Calculated properties

[RPBE ΔSCF on r²SCAN+rVV10 geometries] bare (110)-oriented tantalum surface, Al atom (in C2H5Al; bonded to 2 C, and to 2 Ta of the surface) of reacted AlMe3 (split into C2H5Al (on Ta), H (on Ta) and CH3 (on Ta)), coverage 0.81 per nm² (remark: its lab check passed, but had no case like this; its calibration, in a metal, may not carry over; other products may be lower): E_B(Al 2p3/2) (E_F = 0, calibrated to one experimental line) = 72.39 eV
[PBEsol on HSE06 geometries] monoclinic hafnium oxide, lanthanum–yttrium complex (La_Hf–Y_Hf), charge -1, spin 1/2, about C1 symmetry, nucleus: O with 1 O at 2.13 Å, 3 Hf at 2.20 to 2.21 Å and 1 Y at 2.46 Å, 2.13 Å from the atom with the most spin (remark: this charge is never the stable one): ¹⁷O hyperfine coupling (A_xx + A_yy + A_zz)/3 = -47.6 MHz, anisotropic part b of the ¹⁷O hyperfine interaction (A∥ = a_iso + 2b) = -55.2 MHz, ¹⁷O quadrupole coupling constant = -4.97 MHz, integrated spin magnetization in the atom's Voronoi volume = 0.351 electrons
[RPBE on r²SCAN geometries] TaN (space group P-62m), Ge migration by the vacancy mechanism, on Ta's site, paired with a vacancy of Ta, rich limits set by the pure elements or spontaneous vacancies, ignoring other compounds (remark: the same calculation in r2SCAN missed its lab check; may not be converged with the cell's size; a structure wasn't relaxed in its final electronic state; diffusion in real samples may be far faster): E_a for diffusion, equilibrium c_v, Ta-rich = 6.16 eV, E_a for diffusion, equilibrium c_v, N-rich = 4.20 eV
[r²SCAN+rVV10 on rescaled rev-vdW-DF2 geometries] Sc-terminated ScSi(010) slab with N substituted at one Sc site 4.8 Å below the surface, axes c < a < b, N relaxes off the site (remark: the same calculation in rev-vdW-DF2 missed its lab check on pure metals; run without spin, though it may be magnetic; metastable, as the impurity lies lower away from the site): substitutional impurity formation energy (μ_N set by gaseous NH3 minus 3/2 H2, μ_Sc by bulk solid Sc) = 3.85 eV
[DFT (PBEsol)] SiO2(101) (α-cristobalite, 4.9 single silanols/nm²), band of the O-H stretch of hydrogen-bonded OH bonded to Si (one mode per cell) at the reacting site before the step O-HfCl3* + iPrOH → O-HfCl2(OiPr)* + HCl (earlier: HfCl4 binds at O-H and loses Cl as HCl), 1.6 nm² cell (remark: not checked against measurements): infrared intensity per cell for polarization perpendicular to the surface = 140 km/mol
[rev-vdW-DF2//r²SCAN+rVV10] BaF2(111) slab, reaction Ba* + 2 F* + 2 SiCl4(g) → Ba vacancy + BaCl2(g) + 2 SiFCl3(g) at a top Ba atom (originally bonded to 7 F), 1.48 nm² cell (remark: r2SCAN+rVV10 missed its lab check on which materials etch): overall reaction energy per removed atom = 4.23 eV
[HSE06 hybrid DFT] orthorhombic MgZnO2 (magnesium zinc oxide) (space group #26), silver atom occupying a zinc lattice site (Ag_Zn), an ordered alloy, with the pure elements as reservoirs (remark: not checked against measurements): defect formation energy E^f for a mid-gap Fermi level = 4.46 eV, defect charge state q (E_F at midgap) = -1 e, formation energy in the +1 charge state with the Fermi level at the valence band maximum = 3.99 eV, formation energy in the 0 charge state with the Fermi level at the valence band maximum = 4.63 eV, formation energy in the -1 charge state with the Fermi level at the valence band maximum = 6.39 eV
[rev-vdW-DF2] Al(N(CH3)2) adsorbed on Al-terminated D023-ZrAl3(110): d_min(Al_ads-Al_surf) = 2.52 Å, minimum bond length from adsorbed-species nitrogen to surface aluminum = 2.10 Å, intra-adsorbate Al–N bond length = 1.98 Å, longest C-N bond length in the adsorbate = 1.49 Å